First-principles data

crystal	space group	system	functional	remark	result
beta-silicon nitride	-	silicon-site carbon (CSi), lowest-energy configuration for each charge state	DD-r²SCAN	not checked against measurements	minimum principal component of the elastic dipole tensor for q = 0 (positive = expansive) -19.5 eV; P2 (q = 0), elastic dipole tensor eigenvalue with P1 ≤ P2 ≤ P3 (positive for expansion) -19.2 eV; largest principal value of the elastic dipole tensor in charge state 0 (positive for lattice expansion) -17.1 eV
4H-silicon carbide	No. 186	interstitial cobalt (Co(i)), in the lowest-energy configuration along its migration path	r²SCAN	the supercell may bias an open shell's anisotropy; not checked against measurements	minimum principal component of the elastic dipole tensor for q = 0 (positive = expansive) 11.8 eV; P2 (q = 0), elastic dipole tensor eigenvalue with P1 ≤ P2 ≤ P3 (positive for expansion) 12.0 eV; largest principal value of the elastic dipole tensor in charge state 0 (positive for lattice expansion) 13.5 eV
wurtzite aluminum nitride	-	aluminum-site germanium paired with nitrogen-site oxygen (GeAl–ON), lowest-energy configuration for each charge state	DD-r²SCAN	not checked against measurements	minimum principal component of the elastic dipole tensor for q = 0 (positive = expansive) 3.0 eV; P2 (q = 0), elastic dipole tensor eigenvalue with P1 ≤ P2 ≤ P3 (positive for expansion) 3.1 eV; largest principal value of the elastic dipole tensor in charge state 0 (positive for lattice expansion) 16.3 eV
rutile germanium dioxide	No. 136	oxygen-site fluorine paired with oxygen-site nitrogen (FO–NO), lowest-energy configuration for each charge state	r²SCAN	the supercell may bias an open shell's anisotropy; not checked against measurements	minimum principal component of the elastic dipole tensor, charge state +1, Fermi level at the valence band maximum (positive for expansion) -1.3 eV; middle eigenvalue of the elastic dipole tensor, charge state +1, EF at the valence band maximum (positive for lattice expansion) 7.4 eV; largest elastic dipole eigenvalue at charge +1, Fermi energy at the valence-band maximum (positive if the lattice expands) 11.7 eV
monoclinic HfO2	P21/c	F on O's site next to a vacancy of Hf, in its lowest form at each charge	HSE06	not checked against measurements	minimum principal component of the elastic dipole tensor, charge state -3, Fermi level at the valence band maximum (positive for expansion) 3.7 eV; middle eigenvalue of the elastic dipole tensor, charge state -3, EF at the valence band maximum (positive for lattice expansion) 5.0 eV; largest elastic dipole eigenvalue at charge -3, Fermi energy at the valence-band maximum (positive if the lattice expands) 17.6 eV
silicon-I	-	substitutional sulfur paired with interstitial fluorine (S(Si)–F(i)), lowest-energy configuration for each charge state	HSE06	-	minimum principal component of the elastic dipole tensor for q = 0 (positive = expansive) 0.0 eV; P2 (q = 0), elastic dipole tensor eigenvalue with P1 ≤ P2 ≤ P3 (positive for expansion) 0.0 eV; largest principal value of the elastic dipole tensor in charge state 0 (positive for lattice expansion) 17.4 eV
α-Al2O3	R-3c	Si on Al's site, in its lowest form at each charge	DD-r²SCAN	not checked against measurements	minimum principal component of the elastic dipole tensor, charge state +1, Fermi level at the valence band maximum (positive for expansion) -7.6 eV; middle eigenvalue of the elastic dipole tensor, charge state +1, EF at the valence band maximum (positive for lattice expansion) -7.6 eV; largest elastic dipole eigenvalue at charge +1, Fermi energy at the valence-band maximum (positive if the lattice expands) 1.3 eV
B4 zinc oxide	-	interstitial beryllium (Be(i)), in the lowest-energy configuration along its migration path	HSE06	not checked against measurements	minimum principal component of the elastic dipole tensor, charge state +2, Fermi level at the valence band maximum (positive for expansion) 11.8 eV; middle eigenvalue of the elastic dipole tensor, charge state +2, EF at the valence band maximum (positive for lattice expansion) 11.8 eV; largest elastic dipole eigenvalue at charge +2, Fermi energy at the valence-band maximum (positive if the lattice expands) 13.6 eV